Computed values

Formula  Symmetry  Case  lab value  Functional  Remark  Result
BiHInRb  R3m  Sb_Bi defect, site fraction 1/8  -  r2SCAN meta-GGA  -  theoretical largest gap near E_F 0.262 eV; theoretical E_LUMO − E_HOMO 0.262 eV
NbO₅Se  P1  neutral Arᵢ defect, 28-site supercell  -  DD-RSH-CAM  -  theoretical largest gap near E_F 5.206 eV; theoretical E_LUMO − E_HOMO 5.206 eV
CaF₄Pd  I4/mcm  -  -  r2SCAN0  doubtful  theoretical largest gap near E_F 4.558 eV
Ge₃STe₂  P1  neutral Vac_Te defect (site 2 of 4), 48-site supercell  -  HSE06 hybrid DFT  -  theoretical largest gap near E_F 0.366 eV; theoretical E_LUMO − E_HOMO 0.000 eV
AgCsO  I4/mmm  neutral Vac_Cs defect, 36-site supercell  -  r2SCAN meta-GGA  -  theoretical largest gap near E_F 1.858 eV; theoretical E_LUMO − E_HOMO 0.041 eV
As₂GaIn₅P₄  P4̄m2  -  -  HSE06 hybrid DFT  -  theoretical largest gap near E_F 1.032 eV; theoretical E_LUMO − E_HOMO 1.032 eV
2H-CuO₂Y  -  Co_Cu defect, site fraction 1/8  undoped CuO2Y (phase not stated): optical gap = 3.5 eV  HSE06 hybrid DFT  -  theoretical largest gap near E_F 3.004 eV; theoretical E_LUMO − E_HOMO 3.004 eV; total spin magnetic moment of the cell 2 μ_B; largest atomic spin magnetic moment 2.017 μ_B
stannite CdCu₂SiTe₄  I4̄2m  Hg_Cu defect, site fraction 1/8  -  HSE06 hybrid DFT  -  theoretical largest gap near E_F 1.020 eV; theoretical E_LUMO − E_HOMO 0.000 eV